DFT results

[r2SCAN+rVV10] low-cristobalite SiO2(101) (single-silanol coverage: 4.9 nm⁻²), band of the bend of OH bonded to Si (one mode per cell) at the reacting site after the step O-HfCl3* + MeOH → O-HfCl2(OMe)* + HCl (earlier: HfCl4 binds at O-H and loses Cl as HCl), 1.6 nm² cell (remark: such values missed their lab check in r2SCAN+rVV10; the product may have lower forms): harmonic vibrational frequency = 1042 1/cm, ω_harm (D in place of H) = 782 1/cm